amorphous SiO2 with 4.1 OH per nm², HfCl4 adsorbed on a full inhibitor layer of bis(dimethylamino)dimethylsilane (bound by SiMe2(NMe2)2 + H* → SiC4H12N* + C2H7N; 2.1 per nm²), 1.45 nm² cell, gas at 10 Pa by transition-state theory on r2SCAN+rVV10 (remark: not checked against measurements; one patch of a glass that a learned potential made; the slab has a lower form; with estimated vibrations) => log10 θ_mol,eq (fractional, non-reactive) at 250 °C -3.2
clean Ru(0001), (cyclopentadienyl)trimethoxohafnium adsorbed on a full inhibitor layer of acetic acid (bound by AcOH → C2H3O2* + ½ H2; 7.6 per nm²), less one molecule per cell,, 1.57 nm² cell, gas at 10 Pa by transition-state theory on r2SCAN+rVV10 (remark: not checked against measurements; with estimated vibrations) => log10 θ_mol,eq (fractional, non-reactive) at 250 °C -6.9